[GGA-PBEsol] TiTaFeCo (F-43m), -3% biaxial strain in the (001) plane: volume per atom = 13.0 Å3/atom
[HSE] monoclinic BiO3Sr, +1.5% (010) biaxial strain: computed VBM–CBM gap = 1.22 eV
[LAK] AsLiRb5Sb (R3m, #160): computed VBM–CBM gap = 0.86 eV
[r²SCAN] Hf3O9Pb2Sn (Cmmm, #65): onset energy of strong light absorption (abs. coeff. 10/μm) = 3.515 eV, reflectance at 589 nm = 20.36 %, optical constant n at 589 nm = 2.644, optical extinction coefficient at a wavelength of 589 nm = 0.000, optical extinction coefficient at a wavelength of 193 nm = 1.732
[HISS] Cu5Pd (P-62m, #189): volume per atom = 12.6 Å3/atom
[PET-OMat-S (machine-learned potential)] chromium dinitride (P63/mmc, #194): volume per atom = 7.9 Å3/atom
[rSCAN] rock-salt indium(III) phosphide: mean density of states in a window of roughly ±0.2 eV centred on EF = 0.506 states/eV per atom, average band velocity magnitude at EF = 7.007 10⁵ m/s
[HSE] TaTi4V2W2 (C2/m, #12) (remark: doubtful: it includes the strain energy of another functional's geometry): E_f = 0.04 eV/atom
[GGA-PBEsol] AlGaO3 (R3m, #160): lattice parameter along the a axis = 3.076 Å, lattice parameter c = 17.54 Å, volumetric mass density = 5.013 g/cc, mean nearest-neighbor separation = 1.888 Å
[vdW-DF] CrB-type scandium monosilicide (Cmcm, #63), at p = 4 GPa: computed VBM–CBM gap = 0.00 eV; vs measured: ScSi (Cmcm) at ambient pressure: band gap = 0 eV (metallic, no gap)
[GGA-PBEsol] Sc3AsS (P21/m): volume per atom = 19.7 Å3/atom
[r²SCAN] Ge2RuTa2 (P4/mbm, #127), keeping the Hf2RuGe2 lattice: mean nearest-neighbor separation = 2.584 Å, Ta-site bond length averaged over the 15 nearest neighbours = 3.072 Å
[GGA-PBEsol] NiPt2Ti3 (P21/m, #11): elastic Debye temperature θD = 302.4 K
[GGA-PBEsol] FeRhTi4 (P4/mmm, #123): E_f = -0.45 eV/atom
[SevenNet-l3i5 (machine-learned potential)] Ca2CuF8 (C2/m, #12): bulk modulus K = 63 GPa
[PET-MAD-S 1.6 (machine-learned potential)] AsC2SeSn4 (P-6m2, #187): single-crystal elastic constant C44 = 42.18 GPa, polycrystalline Poisson's ratio ν (Hill average) = 0.293, isotropic aggregate VP = 4.401 km/s, transverse elastic wave velocity in the polycrystal = 2.383 km/s, elastic Debye temperature θD = 298.5 K